Computed values

Co at the Ru(0001)/TiN(111) coincidence interface with Ti-terminated TiN, one solute atom per 1.01 nm², matched at 16:13 surface cells, rotated by 13.9°, TiN strained by 0.3% and 0.3%
functional: r2SCAN
remark: not checked against measurements; an idealized interface, with no sites tried inside the TiN; the conductor would break within itself first
free-surface segregation energy from a substitutional site in bulk Ru (negative if bound) (solute on the TiN fracture surface): 0.08 eV

fcc Ir Σ5 (210)[001] symmetric tilt grain boundary with Ta segregant, substituting for Ir, 3.03 solute atoms per nm²
functional: PBEsol + Landauer transport
remark: the same calculation in r2SCAN missed its lab check on pure metals' clean boundaries; may not be converged
specific resistance added to the clean boundary's: 0.206 fΩ m²
specific resistance: 0.653 fΩ m²
mean electron reflection probability: 57.4 %
Landauer conductance per area: 0.8784 ×10¹⁵ S/m²